First-principles data

Formula	Symmetry	Functional	Result
K3(HF)2(HSO4)(SO4)	C2	r2SCAN shifted to the HSE06 gap	n_∞ 1.49; ε_inf 2.21; n at 589 nm 1.49; zero-frequency electronic birefringence Δn(0) 0.017; birefringence Δn at 589 nm 0.017; Abbe number V_d 91
Sc3CBi	Cmcm	DFT-r2SCAN	Drude plasma frequency 3.20 eV; v_F,rms 3.63 ×10⁵ m/s; ρλ 21.4 ×10⁻¹⁶ Ω m²; min. plasma freq. 1.18 eV; maximum plasma frequency 4.84 eV; ρλ product along the best axis 10.4 ×10⁻¹⁶ Ω m²
Mn2CuSnGe	Pmma	DFT-r2SCAN	normalized volume derivative of the magnetic moment, (V/M)(dM/dV) 1.09; bulk modulus 84.7 GPa
RbHo2Cu3S5	Cmcm	DFT-r2SCAN	electron effective mass along [100] 0.30 m_0; m_e*[001] 1.8 m_0; electron effective mass along b 1.8 m_0
Ni2RuPt3	Cmmm	DFT-r2SCAN	site-resolved magnetic moment (Ru) 0.77 μB
Y8CSe4S3	R-3m	DFT-r2SCAN	centroid of the occupied S 3p PDOS (E_F = 0) -5.64 eV
K2PaOsO6	Fm-3m	DFT-r2SCAN	E above hull 0.0 meV per atom; cohesive energy (E_coh) 5.75 eV per atom; ρ 7.02 g/cm3; formation energy with SOC -2.444 eV per atom
C18H22N4O8	P-1	r2SCAN+rVV10	shortest H–O distance 0.98 Å; shortest H–N distance 1.01 Å; shortest C–H distance 1.08 Å; shortest C–O distance 1.26 Å; shortest O–N distance 1.29 Å; nearest-neighbour spacing d(C–C) 1.37 Å